DFT results

Compound; System; Functional; Remark; Result
In-Ga-Zn oxide (amorphous, 1:2:1 metal atomic ratio); "O atom (bonded to 1 In and 2 Ga; 3.45 Å from the defect) at an O vacancy holding two H (charge 0; as two H on metals; the missing O was bonded to 1 Ga and 3 Zn; nearest metals Zn at 1.7 Å, Zn at 1.9 Å, Zn at 1.9 Å, Ga at 2.4 Å and In at 3.5 Å)"; r2SCAN; "not checked against measurements; a learned potential made the glass; includes a lasting rearrangement of the glass; with the core hole its sign may differ"; "initial-state O 1s core-level binding energy shift relative to the O average in the defect-free film -0.56 eV; initial-state contribution to the O 1s binding energy shift, referenced to the same atom with no defect present 0.29 eV"
amorphous In-Ga-Zn oxide (In:Ga:Zn = 3:1:2); "O atom (bonded to 2 In and 1 Ga; 3.78 Å from the defect) at an O vacancy holding one H (charge +1; as H on metal; the missing O was bonded to 2 In and 2 Zn; nearest metals Zn at 1.9 Å, In at 2.1 Å, In at 2.9 Å, Zn at 3.1 Å and Ga at 3.1 Å)"; r2SCAN; "not checked against measurements; a learned potential made the glass; without the cell's charged background, about 0.2 eV higher per unit of positive charge; with the core hole its sign may differ"; "initial-state O 1s core-level binding energy shift relative to the O average in the defect-free film -0.02 eV; initial-state contribution to the O 1s binding energy shift, referenced to the same atom with no defect present -0.04 eV"
In-Ga-Zn oxide (amorphous, 2:1:3 metal atomic ratio); "O atom (bonded to 2 In, 1 Ga and 1 Zn; 3.79 Å from the defect) at an O vacancy holding one H (charge -1; as H on metal; the missing O was bonded to 1 In and 2 Zn; nearest metals Zn at 1.9 Å, Zn at 2.2 Å, In at 2.4 Å, In at 2.8 Å and Zn at 3.1 Å)"; r2SCAN; "not checked against measurements; a learned potential made the glass; it may ionize in a larger cell; metals trap two of the electrons, and in HSE06 such forms are almost never as stable as charge +1; without the cell's charged background, about 0.2 eV higher per unit of positive charge; with the core hole its sign may differ"; "initial-state O 1s core-level binding energy shift relative to the O average in the defect-free film 0.25 eV; initial-state contribution to the O 1s binding energy shift, referenced to the same atom with no defect present -0.23 eV"
underdense amorphous InGaZnO4 of density 4.75 g/cm³; "O atom (bonded to 1 In and 2 Ga; 3.45 Å from the defect) at an O vacancy (charge +2; the missing O was bonded to 1 In, 1 Ga and 1 Zn; nearest metals In at 2.4 Å, Zn at 2.5 Å, Ga at 3.0 Å, Ga at 3.4 Å and Zn at 3.8 Å)"; r2SCAN; "not checked against measurements; a learned potential made the glass; includes a lasting rearrangement of the glass; without the cell's charged background, about 0.2 eV higher per unit of positive charge; with the core hole its sign may differ"; "initial-state O 1s core-level binding energy shift relative to the O average in the defect-free film 0.57 eV; initial-state contribution to the O 1s binding energy shift, referenced to the same atom with no defect present 0.47 eV"
amorphous In-Ga oxide (In:Ga = 1:1); "O atom (bonded to 1 In and 2 Ga; 3.03 Å from the defect) at interstitial H (charge -1; as H on metal; nearest metals Ga at 1.7 Å, In at 2.0 Å, Ga at 2.7 Å, In at 3.3 Å and In at 3.3 Å)"; r2SCAN; "not checked against measurements; a learned potential made the glass; usually not the lowest form at this charge; without the cell's charged background, about 0.2 eV higher per unit of positive charge; with the core hole its sign may differ"; "initial-state O 1s core-level binding energy shift relative to the O average in the defect-free film -0.07 eV; initial-state contribution to the O 1s binding energy shift, referenced to the same atom with no defect present -0.05 eV"
amorphous In-Ga oxide (In:Ga = 1:2); "O atom (bonded to 2 In and 1 Ga; 2.50 Å from the defect) at interstitial H (charge -1; as H on metal; nearest metals In at 1.8 Å, Ga at 1.9 Å, Ga at 3.2 Å, In at 3.3 Å and Ga at 3.7 Å)"; r2SCAN; "not checked against measurements; a learned potential made the glass; usually not the lowest form at this charge; without the cell's charged background, about 0.2 eV higher per unit of positive charge; with the core hole its sign may differ"; "initial-state O 1s core-level binding energy shift relative to the O average in the defect-free film -0.12 eV; initial-state contribution to the O 1s binding energy shift, referenced to the same atom with no defect present -0.21 eV"
In-Ga-Zn oxide (amorphous, 2:1:1 metal atomic ratio); "O atom (bonded to 2 In, 1 Ga and 1 Zn; to 2 In and 1 Ga without the defect; 3.91 Å from the defect) at an O vacancy (charge +2; the missing O was bonded to 3 In and 1 Zn; nearest metals In at 2.2 Å, In at 2.6 Å, Zn at 2.7 Å, In at 2.7 Å and In at 3.3 Å)"; r2SCAN; "not checked against measurements; a learned potential made the glass; includes a lasting rearrangement of the glass; without the cell's charged background, about 0.2 eV higher per unit of positive charge; with the core hole its sign may differ"; "initial-state O 1s core-level binding energy shift relative to the O average in the defect-free film 0.23 eV; initial-state contribution to the O 1s binding energy shift, referenced to the same atom with no defect present 0.21 eV"
In-Ga-Zn oxide (amorphous, 5:1:3 metal atomic ratio); "O atom (bonded to 1 In and 3 Zn; 3.72 Å from the defect) at an O vacancy (charge +2; the missing O was bonded to 2 In, 1 Ga and 1 Zn; nearest metals In at 2.3 Å, In at 2.3 Å, Zn at 2.5 Å, Ga at 2.9 Å and In at 3.3 Å)"; r2SCAN; "not checked against measurements; a learned potential made the glass; the structure isn't a minimum in HSE06; includes a lasting rearrangement of the glass; without the cell's charged background, about 0.2 eV higher per unit of positive charge; with the core hole its sign may differ"; "initial-state O 1s core-level binding energy shift relative to the O average in the defect-free film 0.04 eV; initial-state contribution to the O 1s binding energy shift, referenced to the same atom with no defect present -0.06 eV"
amorphous In-Ga-Zn oxide (In:Ga:Zn = 4:1:1); "O atom (bonded to 3 In and 1 Ga; to 2 In and 1 Ga without the defect; 3.38 Å from the defect) at an O vacancy (charge 0; the missing O was bonded to 2 In and 1 Ga; nearest metals In at 1.6 Å, In at 1.8 Å, Ga at 2.8 Å, In at 3.2 Å and In at 3.9 Å)"; r2SCAN; "not checked against measurements; a learned potential made the glass; includes a lasting rearrangement of the glass; with the core hole its sign may differ"; "initial-state O 1s core-level binding energy shift relative to the O average in the defect-free film 0.30 eV; initial-state contribution to the O 1s binding energy shift, referenced to the same atom with no defect present 0.16 eV"
In-Ga-O in the amorphous phase (In:Ga at. ratio 2:1); "O atom (bonded to 1 In and 2 Ga; to 2 In and 2 Ga without the defect; 3.77 Å from the defect) at interstitial H (charge +1; as a hydroxyl; nearest metals In at 2.4 Å, In at 2.6 Å, In at 2.7 Å, In at 2.7 Å and Ga at 2.9 Å)"; r2SCAN; "not checked against measurements; a learned potential made the glass; without the cell's charged background, about 0.2 eV higher per unit of positive charge; with the core hole its sign may differ"; "initial-state O 1s core-level binding energy shift relative to the O average in the defect-free film -0.37 eV; initial-state contribution to the O 1s binding energy shift, referenced to the same atom with no defect present 0.13 eV"
Ga-Zn-O in the amorphous phase (Ga:Zn at. ratio 1:5); "O atom (bonded to 1 Ga and 2 Zn; 2.93 Å from the defect) at interstitial H (charge -1; as a hydroxyl; nearest metals Zn at 2.5 Å, Zn at 2.5 Å, Zn at 2.6 Å, Zn at 2.6 Å and Zn at 3.1 Å)"; r2SCAN; "not checked against measurements; a learned potential made the glass; metals trap two of the electrons, and in HSE06 such forms are almost never as stable as charge +1; includes a lasting rearrangement of the glass; without the cell's charged background, about 0.2 eV higher per unit of positive charge; with the core hole its sign may differ"; "initial-state O 1s core-level binding energy shift relative to the O average in the defect-free film -0.19 eV; initial-state contribution to the O 1s binding energy shift, referenced to the same atom with no defect present -0.03 eV"
Ga-Zn-O in the amorphous phase (Ga:Zn at. ratio 2:1); "O atom (bonded to 2 Ga and 1 Zn; 1.71 Å from the defect) at interstitial H (charge -1; as a hydroxyl; nearest metals Zn at 2.4 Å, Zn at 2.5 Å, Zn at 2.6 Å, Zn at 2.8 Å and Ga at 2.8 Å)"; r2SCAN; "not checked against measurements; a learned potential made the glass; metals trap two of the electrons, and in HSE06 such forms are almost never as stable as charge +1; includes a lasting rearrangement of the glass; without the cell's charged background, about 0.2 eV higher per unit of positive charge; with the core hole its sign may differ"; "initial-state O 1s core-level binding energy shift relative to the O average in the defect-free film -0.12 eV; initial-state contribution to the O 1s binding energy shift, referenced to the same atom with no defect present 0.45 eV"
amorphous In-Zn oxide (In:Zn = 2:1); "O atom (bonded to 3 In and 1 Zn; 3.82 Å from the defect) at an O vacancy holding two H (charge 0; as two H on metals; the missing O was bonded to 2 In and 2 Zn; nearest metals In at 2.1 Å, Zn at 2.2 Å, Zn at 2.3 Å, In at 2.3 Å and Zn at 3.3 Å)"; r2SCAN; "not checked against measurements; a learned potential made the glass; with the core hole its sign may differ"; "initial-state O 1s core-level binding energy shift relative to the O average in the defect-free film 0.11 eV; initial-state contribution to the O 1s binding energy shift, referenced to the same atom with no defect present 0.01 eV"
In-Zn-O in the amorphous phase (In:Zn at. ratio 1:3); "O atom (bonded to 2 In and 2 Zn; 3.42 Å from the defect) at an O vacancy (charge +2; the missing O was bonded to 2 In and 1 Zn; nearest metals In at 2.3 Å, Zn at 2.3 Å, In at 2.7 Å, Zn at 2.8 Å and Zn at 2.9 Å)"; r2SCAN; "not checked against measurements; a learned potential made the glass; without the cell's charged background, about 0.2 eV higher per unit of positive charge; with the core hole its sign may differ"; "initial-state O 1s core-level binding energy shift relative to the O average in the defect-free film 0.39 eV; initial-state contribution to the O 1s binding energy shift, referenced to the same atom with no defect present 0.17 eV"
In-Ga-Zn oxide (amorphous, 1:1:4 metal atomic ratio); "O atom (bonded to 1 In, 1 Ga and 1 Zn; 2.80 Å from the defect) at an O vacancy holding one H (charge -1; as H on metal; the missing O was bonded to 2 Ga and 1 Zn; nearest metals Ga at 1.8 Å, Zn at 1.9 Å, Ga at 2.7 Å, Ga at 3.1 Å and Ga at 3.4 Å)"; r2SCAN; "not checked against measurements; a learned potential made the glass; it may ionize in a larger cell; metals trap two of the electrons, and in HSE06 such forms are almost never as stable as charge +1; without the cell's charged background, about 0.2 eV higher per unit of positive charge; with the core hole its sign may differ"; "initial-state O 1s core-level binding energy shift relative to the O average in the defect-free film -0.16 eV; initial-state contribution to the O 1s binding energy shift, referenced to the same atom with no defect present -0.12 eV"
In-Zn-O in the amorphous phase (In:Zn at. ratio 1:1); "O atom (bonded to 3 In and 1 Zn; 2.82 Å from the defect) at an O vacancy holding one H (charge +1; as H on metal; the missing O was bonded to 1 In and 3 Zn; nearest metals Zn at 1.7 Å, In at 2.2 Å, Zn at 2.4 Å, Zn at 2.5 Å and In at 3.3 Å)"; r2SCAN; "not checked against measurements; a learned potential made the glass; without the cell's charged background, about 0.2 eV higher per unit of positive charge; with the core hole its sign may differ"; "initial-state O 1s core-level binding energy shift relative to the O average in the defect-free film 0.37 eV; initial-state contribution to the O 1s binding energy shift, referenced to the same atom with no defect present 0.07 eV"
In-Ga-Zn oxide (amorphous, 3:1:1 metal atomic ratio); "O atom (of a hydroxyl; neighbours In at 2.13 Å (which has 6 O), In at 2.35 Å (6 O), In at 2.63 Å (6 O); H at 0.991 Å; 0.99 Å from the defect) at an O vacancy holding two H (charge +2; as one H on metal and a hydroxyl; the missing O was bonded to 3 In; nearest metals In at 1.8 Å, In at 2.5 Å, In at 2.7 Å, Zn at 3.3 Å and In at 3.5 Å)"; r2SCAN; "not checked against measurements; a learned potential made the glass; without the cell's charged background, about 0.2 eV higher per unit of positive charge; with the core hole its sign may differ"; "initial-state O 1s core-level binding energy shift relative to the O average in the defect-free film -0.04 eV; initial-state contribution to the O 1s binding energy shift, referenced to the same atom with no defect present 0.70 eV"
In-Ga-Zn oxide (amorphous, 2:2:1 metal atomic ratio); "O atom (bonded to 1 Ga and 2 Zn; 3.85 Å from the defect) at interstitial H (charge +1; as a hydroxyl; nearest metals Zn at 2.3 Å, Zn at 2.5 Å, In at 2.7 Å, Ga at 2.9 Å and Ga at 3.0 Å)"; r2SCAN; "not checked against measurements; a learned potential made the glass; includes a lasting rearrangement of the glass; without the cell's charged background, about 0.2 eV higher per unit of positive charge; with the core hole its sign may differ"; "initial-state O 1s core-level binding energy shift relative to the O average in the defect-free film -0.07 eV; initial-state contribution to the O 1s binding energy shift, referenced to the same atom with no defect present 0.11 eV"
amorphous Ga2O3; "O atom (bonded to 3 Ga; 3.63 Å from the defect) at an O vacancy holding two H (charge +2; as one H on metal and a hydroxyl; the missing O was bonded to 4 Ga; nearest metals Ga at 1.8 Å, Ga at 2.1 Å, Ga at 2.2 Å, Ga at 2.4 Å and Ga at 3.3 Å)"; r2SCAN; "not checked against measurements; a learned potential made the glass; without the cell's charged background, about 0.2 eV higher per unit of positive charge; with the core hole its sign may differ"; "initial-state O 1s core-level binding energy shift relative to the O average in the defect-free film -0.29 eV; initial-state contribution to the O 1s binding energy shift, referenced to the same atom with no defect present 0.42 eV"
In-Ga-Zn oxide (amorphous, 1:3:2 metal atomic ratio); "O atom (neighbours Ga at 1.85 Å (which has 4 O), Zn at 1.90 Å (4 O), Ga at 2.09 Å (5 O); 3.48 Å from the defect) at an O vacancy (charge +2; the missing O was bonded to 3 Ga; nearest metals Ga at 1.7 Å, Ga at 1.9 Å, Zn at 3.1 Å, Zn at 3.3 Å and Ga at 3.4 Å)"; r2SCAN; "not checked against measurements; a learned potential made the glass; includes a lasting rearrangement of the glass; without the cell's charged background, about 0.2 eV higher per unit of positive charge; with the core hole its sign may differ"; "initial-state O 1s core-level binding energy shift relative to the O average in the defect-free film -0.45 eV; initial-state contribution to the O 1s binding energy shift, referenced to the same atom with no defect present -1.10 eV"
In-Zn-O in the amorphous phase (In:Zn at. ratio 1:5); "O atom (bonded to 4 Zn; 3.77 Å from the defect) at interstitial H (charge +1; as a hydroxyl; nearest metals Zn at 2.3 Å, Zn at 2.4 Å, Zn at 2.4 Å, Zn at 2.5 Å and Zn at 2.9 Å)"; r2SCAN; "not checked against measurements; a learned potential made the glass; includes a lasting rearrangement of the glass; without the cell's charged background, about 0.2 eV higher per unit of positive charge; with the core hole its sign may differ"; "initial-state O 1s core-level binding energy shift relative to the O average in the defect-free film 0.24 eV; initial-state contribution to the O 1s binding energy shift, referenced to the same atom with no defect present -0.03 eV"
In-Ga-O in the amorphous phase (In:Ga at. ratio 3:1); O atom (neighbours Ga at 1.82 Å (which has 4 O), Ga at 1.91 Å (5 O), In at 2.15 Å (6 O)), defect-free, quenched sample 4; r2SCAN; "not checked against measurements; a learned potential made the glass"; initial-state O 1s core-level binding energy shift relative to the O average in the defect-free film -0.52 eV
In-Zn-O in the amorphous phase (In:Zn at. ratio 1:2); "O atom (bonded to 2 In and 2 Zn; 3.83 Å from the defect) at an O vacancy (charge +2; the missing O was bonded to 2 In and 2 Zn; nearest metals In at 2.2 Å, Zn at 2.3 Å, Zn at 2.4 Å, In at 2.6 Å and Zn at 3.4 Å)"; r2SCAN; "not checked against measurements; a learned potential made the glass; includes a lasting rearrangement of the glass; without the cell's charged background, about 0.2 eV higher per unit of positive charge; with the core hole its sign may differ"; "initial-state O 1s core-level binding energy shift relative to the O average in the defect-free film 0.46 eV; initial-state contribution to the O 1s binding energy shift, referenced to the same atom with no defect present 0.33 eV"